DFT results

Task: estimate the DFT-PBEsol result for Ba3SeTe2 (space group P-3m1) (on the lattice of Pb3SeTe2).
Answer: calculated band gap Eg 0.88 eV

Task: estimate the DFT-HSE06 result for AlZnMgCa (space group F-43m).
Answer: calculated band gap Eg 0.00 eV

Task: estimate the OFR2 result for Cd3Sb2 (space group P-3m1).
Answer: calculated band gap Eg 0.00 eV

Q: What does GW (G₀W₀@HSE06) give for Ca2AgO6I (space group R3) (+4.5% uniaxial strain along [1-100])?
A: The calculated band gap Eg is 3.75 eV.

Q: What does PBEsol+DMFT give for CoIrSi2 (space group P21)?
A: The calculated band gap Eg is 0.00 eV.

Task: estimate the TPSSh result for GaAlIn2P2Sb2 (space group Cm) (-0.8% biaxial strain in the (010) plane).
Answer: calculated band gap Eg 1.06 eV

Q: What does DFT-r2SCAN give for WGe5C6 (space group C222) (at 6 GPa)?
A: The calculated band gap Eg is 0.00 eV.

Task: estimate the DFT-HSE06 result for Sc3La2P4As (space group Imm2) (+0.8% biaxial strain in the (010) plane).
Answer: calculated band gap Eg 0.00 eV